| formula | system | theory | remark | energy of molecular adsorption, with negative values meaning bound [eV] |
|---|---|---|---|---|
| amorphous SiO2 with a methylated surface, used as a model of SiOCH, having 2.8 Si-CH3 and 1.4 OH per square nanometer | tris(tert-butoxy)(hydroxy)silane adsorbed, cell footprint 1.45 nm² | rev-vdW-DF2//r2SCAN+rVV10 | not checked against measurements; one patch of a glass that a learned potential made; the slab may have a lower form | -0.99 |